First-principles data

Crystal; Symmetry; Method; Result
B2FeHf; Pnma; r2SCAN; "zz component of the Hf electric-field-gradient tensor in its principal axis system -4.88 ×10²¹ V/m²; ηQ(Hf) 0.98; Hf quadrupolar coupling constant CQ (absolute value) 398 MHz; highest zero-field quadrupole resonance frequency of the Hf nuclei 76.4 MHz; zz component of the Fe electric-field-gradient tensor in its principal axis system 4.38 ×10²¹ V/m²; ηQ(Fe) 0.37"
Ge4Sr3Zn2; C2/m; r2SCAN; (ρλ)_max (worst transport axis) 163 ×10⁻¹⁶ Ω m²